1. CdZnTe$_{2}$ (001) with a Zr$_{5}$Si$_{3}$ overlayer: DFT (r2SCAN) interface energy per unit area 0.35 J/m2
2. SrO (100) covered by rhombohedral Ga$_{2}$O$_{3}$ (01-12): r2SCAN+rVV10 with HSE06 band edges valence band lineup (film measured from the substrate) -0.33 eV, conduction band lineup (film measured from the substrate) -0.47 eV
3. 2D heterostructure antimonene/PtTe$_{2}$: r2SCAN+rVV10 with HSE06 band edges conduction band lineup (top layer measured from the bottom layer) 0.409 eV
4. cubic GaN (111)A covered by AlInN$_{2}$ (010) [wurtzite (10-10)]: r2SCAN+rVV10 with HSE06 band edges valence band lineup (film measured from the substrate) -0.04 eV, conduction band lineup (film measured from the substrate) -0.53 eV
5. InAs covered by Nb$_{0.8}$Hf$_{0.2}$O$_{2.4}$: dielectric-dependent PBE0 (remark: a learned potential made the glass; this method failed its lab check) calculated insulator bandgap E$_{g}$ 5.139 eV
6. ZrCl$_{2}$ (0001) on top of tetragonal GeO$_{2}$ (100): r2SCAN+rVV10 ideal work of separation (W$_{sep}$) 0.29 J/m2, minimum interfacial distance 3.10 Å, dipole potential step across the interface -1.33 eV
7. Ag (111)/1L-PbI$_{2}$: r2SCAN+rVV10 unrelaxed W$_{sep}$ 0.398 J/m2, interface distance d 2.979 Å, work function Φ of the contact 4.371 eV, vacuum level with the sheet relative to that without it -0.507 eV
8. GaN/In$_{0.125}$Al$_{0.4375}$Ga$_{0.4375}$N heterojunction, strained to GaN (10−10): HSE06 with spin–orbit coupling conduction band lineup (second layer measured from the first layer) 0.087 eV, calculated bandgap of the first layer 3.222 eV, calculated bandgap of the second layer 3.517 eV